Computed values

Au<sub>2</sub>Cu (P-3m1), (0001)-oriented surface, 6.7 Å slab
functional: DFT (PBE)
electron work function: 4.9 eV

Ir, (0 0 1)-oriented surface, 17.3 Å slab
functional: DFT-LDA
electron work function: 5.6 eV
experimental value: work function 5.67 eV (fcc, single crystal, (001) face)

ordered SnSi<sub>1.5</sub>Ge<sub>0.5</sub>C<sub>2</sub> (P3m1), (11-20)-oriented surface, 5.2 Å slab
functional: revPBE
electron work function: 4.5 eV

LaYSb2 (R-3m), (11-20) surface, 9.0 Å film
functional: DFT (PBE)
electron work function: 3.7 eV